Q: What does rVV10 give for GdFeO3 perovskite (remark: in its own antiferromagnetic order)?
A: The net magnetic moment μ is 0.00 μB/atom.
Experiment gives GdFeO3 (Pnma) a saturation moment per atom of 0.0098 μB (orthoferrite, in a saturating field, weak ferromagnetic moment of canted antiferromagnet).